Calculated properties

formula & space group & system & method & cell volume per atom [Å³/atom] \\
\hline
monoclinic ordered HfS$_{1.2}$Se$_{0.8}$ & Cm & (001) in-plane biaxial strain of -1% & PBE+D3(BJ) & 22 \\
Ca2ScNbO6 & P4/mmm & - & MACE-MPA-0 (machine-learned potential) & 13 \\